Compound, Space group, System, Functional, Remark, Result
a-InGaZnO4 (cooling rate 270 K/ps), -, "O atom (bonded to 1 Ga and 3 Zn at 1.94 to 2.11 Å), pristine structure from quench run 7", DFT-r2SCAN, such values missed their lab check; a learned potential made the glass, ¹⁷O C_Q -2.41 MHz; η_Q 0.66
formation of Si(OH)(NH2)(SiH3)(OSiH3) and H2O from Si(OH)(NH2)(SiH3)2 and H2O2 in aqueous solution, -, "1 mol dm⁻³ in pure water, undissociated forms, no explicit solvent", r²SCAN-D4/SMD//B3LYP-D4, checked against only a few measurements, ΔG of reaction (25 °C) -529.6 kJ mol⁻¹
non-crystalline Ga-Zn oxide of metal composition Ga:Zn = 1:1, -, "O atom (neighbours Ga at 1.83 Å (which has 4 O), Ga at 1.86 Å (4 O), Zn at 2.06 Å (4 O); 2.62 Å from the defect) at interstitial H (charge 0; as H on metal; nearest metals Zn at 1.7 Å, Zn at 2.0 Å, Ga at 3.0 Å, Ga at 3.1 Å and Ga at 3.1 Å)", DFT-r2SCAN, a learned potential made the glass; this form is never the stable one in HSE06, ¹⁷O isotropic hyperfine coupling constant -32.3 MHz; smallest-magnitude principal value of the ¹⁷O hyperfine tensor -16.4 MHz; principal value of A(¹⁷O) with the second-largest magnitude -16.5 MHz; largest-magnitude principal value of the ¹⁷O hyperfine tensor -64.0 MHz
monoclinic HfO2, P21/c, "native oxygen interstitial (O_{i}), spin magnetic moments of 0 and 1 μB in charge states +2 and +1, respectively", DFT-HSE06, -, (2+/+) charge transition level above the VBM 0.91 eV; (2+/+) charge transition level below the CBM 4.81 eV
hydroxylated α-Al2O3(0001) slab carrying 15.3 bridging OH groups per square nanometer of surface, -, "surface O atom (bonded to 2 Al, and to Hf of the adsorbate; accepting an H bond from O; level with the adsorbate-free surface's top heavy atom) beside the adsorbed product of the step O-H* + HfI4 → O-HfI3* + HI, adsorbed at an areal density of 0.73/nm²", HSE06 ΔSCF on r²SCAN+rVV10 geometries, "its lab check passed, but had no case like this; the product may have lower forms", binding energy E_b of the oxygen 1s level with respect to the vacuum level of the surface without adsorbates (calibrated to one measured line) 534.07 eV; E_B(O 1s) − E_B(substrate O 1s) -0.08 eV
3C-SiC, -, "hydrogen interstitial defect (H_{i}), ground-state configuration in each charge state", DFT-r2SCAN, not checked against measurements, "ΔV_rel (q = -1, E_F = E_V) 2.4 Å³; Ω_rel for q = -1 with E_F at the conduction-band minimum 2.9 Å³; ∂E^f/∂ε_biax, (001) plane, tensile ε > 0, q = -1, E_F = VBM -46 meV/%; strain derivative of the defect formation energy under uniaxial tension along [110], charge state -1, Fermi level at the VBM -25 meV/%"
(101) face of low cristobalite (SiO2) bearing 4.9 F atoms per nm², -, "etch step (*O)SiF3 + HF(g) + H2O(g) → *OH + H2O(g) + SiF4(g) (HF breaking the last Si-O back bond, with H2O as the proton's relay; once the site has reacted with 2 HF), 1.63 nm² supercell", r²SCAN+rVV10, not checked against measurements, total adsorption energy of the two co-adsorbed reactants (negative for exothermic adsorption) -1.24 eV; relative energy of the separated products (separated reactants = 0) -0.13 eV; energy of the adsorbed products relative to the separated reactants -1.21 eV; energy change on desorption of both gaseous product molecules 1.08 eV
Al7ScN8, Cm, "titanium-for-aluminum substitution (TiAl), ordered compound, not a random alloy, Wyckoff site 2a, 4 × N at d_avg = 1.91 Å", DFT-HSE06, this method missed its lab check on levels, "PL FWHM (300 K, hole capture, initial charge 0) 0.63 eV"